DFT results

Calculations on Co7Pd4Ni5 [Pmm2] with PET-OMat-S (machine-learned potential) yield a formation enthalpy of 0.06 eV/atom. Calculations on Cd_Al (site 3 of 3) in NbIr4Al5 [P4/mmm] (on 1 of 20 sublattice sites) with DFT (LDA) (remark: doubtful: it includes the strain energy of another functional's geometry) yield a substitutional energy of 2.65 eV. Calculations on MgHfO3 (magnesium hafnate) [R-3] with DFT-PBEsol (remark: without LO-TO splitting) yield an ω_max(Γ) of 660 cm-1. Calculations on the (11-20) surface of Sn3Ge4C [P3m1] (8.1 Å film) with WC yield a WF of 4.46 eV.